First-principles data

CrIrNiRh in Pmm2, No. 25 / r²SCAN / magnetisation: 0.13 T / spin polarisation at Fermi level: 57 %
CaF$_{6}$Mn in Fm$\bar{3}$m, No. 225 / r²SCAN+U / electron density of states mass: 9.0 m_e / effective density of conduction states at 300 K: 6.8e+20 per cm³ / distance to the next conduction band of its spin: 0.00 eV / hole mass: 5.9 m_e / hole density of states mass: 7.4 m_e / effective density of valence states at 300 K: 5e+20 per cm³
Ba4Cu2Sc2O9 in Fmmm / HSE / calculated least direct gap: 2.38 eV
FrZnH3 in P21/c / r²SCAN / electrons per atom (filled shells, Zn 3d): 10 / band centre from the valence band top (filled shells, Zn 3d): -5.02 eV / electrons per atom (filled shells, H 1s): 1.6 / band centre from the valence band top (filled shells, H 1s): -1.52 eV
Al$_{10}$Nb in Fd$\bar{3}$m, No. 227 / r²SCAN / bulk modulus: 93 GPa
MgZn2-type Ru$_{2}$Zr / r²SCAN / mean Bader charge (Zr): 1.59 e / mean Bader charge (Ru): -0.79 e
K$_{4}$MgNp$_{3}$O$_{12}$ in Im$\bar{3}$m, No. 229 / r²SCAN / energy above hull: 12 meV/atom / cohesive energy: 5.44 eV/atom / density: 6.07 g/cm³ / formation energy with spin-orbit coupling: -2.869 eV/atom
Hf2ZrCoIr2Al3 in Amm2 / r²SCAN / electrons per atom (filled shells, Hf 5d): 3.0 / band centre from the Fermi level (filled shells, Hf 5d): -2.89 eV / electrons per atom (filled shells, Zr 4d): 3.0 / band centre from the Fermi level (filled shells, Zr 4d): -2.70 eV / electrons per atom (filled shells, Co 3d): 8.0 / band centre from the Fermi level (filled shells, Co 3d): -1.95 eV
Bi$_{10}$Ca$_{11}$ in I4/mmm, No. 139 / r²SCAN+rVV10 / mean Bader charge (Ca): 1.38 e / mean Bader charge (Bi): -1.52 e
La$_{8}$P$_{4}$Se$_{3}$ in C2/m, No. 12 / r²SCAN+rVV10 / nearest neighbours (La–P): 2.94 Å / nearest neighbours (La–Se): 3.01 Å
CaO$_{12}$Sr$_{3}$V$_{4}$ in Cm, No. 8 / HSE / calculated band gap: 1.97 eV
PdAl3 in P21/m / r²SCAN / reflectance (450 nm): 66 % / reflectance (550 nm): 64 % / reflectance (633 nm): 66 % / reflectance (650 nm): 66 %